First-principles data

r2SCAN meta-GGA gives Ba₅Ga (P6̄2m) an atomic volume of 49.9 Å³ per atom.